Ti7Rh (space group Immm) by r2SCAN → average net Bader charge per Ti atom 0.31 e, average net Bader charge per Rh atom -2.16 e
CuInSeS (space group R3m) by r2SCAN → average net Bader charge per Cu atom 0.44 e, average net Bader charge per In atom 1.18 e, average net Bader charge per Se atom -0.71 e, average net Bader charge per S atom -0.91 e
RbCuUS4 (space group P-1) by r2SCAN → average net Bader charge per Rb atom 0.84 e, average net Bader charge per Cu atom 0.53 e, average net Bader charge per U atom 2.15 e, average net Bader charge per S atom -0.88 e
Ta6NbRu5 (space group Immm) by r2SCAN → average net Bader charge per Ta atom 1.03 e, average net Bader charge per Nb atom 0.06 e, average net Bader charge per Ru atom -1.25 e
Hf4IrPt3 (space group Pmm2) by r2SCAN → average net Bader charge per Hf atom 1.83 e, average net Bader charge per Ir atom -1.88 e, average net Bader charge per Pt atom -1.81 e
NiCuAu6 (space group I4/mmm) by r2SCAN → average net Bader charge per Ni atom 0.35 e, average net Bader charge per Cu atom 0.41 e, average net Bader charge per Au atom -0.13 e
YZrZn17 (space group R3m) by r2SCAN → average net Bader charge per Y atom 1.61 e, average net Bader charge per Zr atom 1.45 e, average net Bader charge per Zn atom -0.18 e
Pd6Zn2Si (space group P-62m) by r2SCAN → average net Bader charge per Pd atom -0.35 e, average net Bader charge per Zn atom 0.47 e, average net Bader charge per Si atom 1.14 e
LaSnO (space group P4/nmm) by r2SCAN → average net Bader charge per La atom 1.94 e, average net Bader charge per Sn atom -0.58 e, average net Bader charge per O atom -1.36 e
LaY2Cu6 (space group P6/mmm) by r2SCAN → average net Bader charge per La atom 1.39 e, average net Bader charge per Y atom 1.69 e, average net Bader charge per Cu atom -0.79 e
Gd6TcO12 (space group R-3) by r2SCAN → average net Bader charge per Gd atom 2.15 e, average net Bader charge per Tc atom 2.56 e, average net Bader charge per O atom -1.29 e
TlGa5I6 (space group C2/m) by r2SCAN+rVV10 → average net Bader charge per Tl atom 0.56 e, average net Bader charge per Ga atom 0.55 e, average net Bader charge per I atom -0.55 e